Compound & Space group & System & Method & Remark & Principal ¹⁴N hyperfine value (smallest in size) [MHz] & Principal ¹⁴N hyperfine value (middle in size) [MHz] & Principal ¹⁴N hyperfine value (largest in size) [MHz] & Core-polarization part of the isotropic ¹⁴N hyperfine coupling [MHz] \\
\hline
wurtzite GaN & P63mc & Ca on Ga's site next to Si on Ga's site, charge +1, spin 1/2, about C1 symmetry, nucleus: N with 4 Ga at 1.93 to 1.96 Å, 2.89 Å from the atom with the most spin & hybrid DFT (HSE06) & - & 0.65 & 0.66 & 11.0 & -3.40 \\
h-BN & - & N–N complex (N$_{B}$–N$_{B}$), at the measured lattice, charge -1, spin 1/2, about C1 symmetry, nucleus: N with 3 N at 1.40 to 1.46 Å, part of the defect, 2.74 Å from the atom with the most spin & hybrid DFT (HSE06) & a lower, rearranged state exists & 8.74 & 9.10 & 10.2 & 0.40 \\
wurtzite AlN & - & vacancy–Hf complex (Vac$_{N}$–Hf$_{Al}$), charge -1, spin 1/2, about C1 symmetry, nucleus: N with 4 Al at 1.87 to 1.96 Å, 3.53 Å from the atom with the most spin, mean of 2 alike & hybrid DFT (HSE06) & - & 22.0 & 22.2 & 29.7 & -2.10 \\
β-Si$_{3}$N$_{4}$ & P6$_{3}$/m & substitutional Pd impurity at the Si site (Pd$_{Si}$), charge 0, spin 1, about C1 symmetry, nucleus: N with 2 Si at 1.68 to 1.69 Å and 1 Pd at 2.05 Å, 2.05 Å from the atom with the most spin & hybrid DFT (HSE06) & the ground state is unsure & 13.7 & 16.0 & 35.3 & -7.50 \\
Si2N2O & Cmc21 & Ni on Si's site, charge +1, spin 5/2, about C1 symmetry, nucleus: N with 2 Si at 1.75 Å and 1 Ni at 1.89 Å, 1.89 Å from the atom with the most spin, mean of 2 alike & hybrid DFT (HSE06) & - & 4.42 & 8.88 & 23.9 & -7.52 \\